Simulation summary

Calculations on chalcopyrite AgAlS<sub>2</sub> (space group I-42d, #122) with DFT-PBEsol yield a lowest optical-branch frequency at the BZ center (negative for an imaginary mode) of 34.86 cm-1, a κ<sub>l</sub>,avg (300 K) of 1.210 W/(m K), a basal-plane (⊥ c) lattice thermal conductivity at T = 300 K of 1.240 W/(m K), a lattice contribution to the c-axis thermal conductivity at 300 K of 1.151 W/(m K) and a mean κ<sub>lat</sub> of the monoisotopic crystal at T = 300 K of 1.215 W/(m K).